Calculated properties

bare Mo(110) vs. amorphous Si3N4 (4.3 nm⁻² NH2, 4.3 nm⁻² NH), initial uptake of bis(acetylacetonato)dioxomolybdenum after the inhibitor (dimethylamino)trimethylsilane (100 Pa; a full layer wherever it stays), precursor at 10 Pa | transition-state theory on r²SCAN+rVV10 (no better than guessing on published processes) (remark: this method missed its lab check on sticking probabilities; first steps on ideal surfaces, not a film's selectivity; one patch of a glass that a learned potential made; the slab has a lower form; this approach missed its lab check on selectivity; uptake on Mo(110) may be too high; uptake on Si3N4 may be too low) | log10 of the relative uptake rate on Mo(110) versus Si3N4 at 150 °C: 1.2 | log10 of the relative uptake rate on Mo(110) versus Si3N4 at 250 °C: 2.2 | log10 of the relative uptake rate on Mo(110) versus Si3N4 at 350 °C: 3.0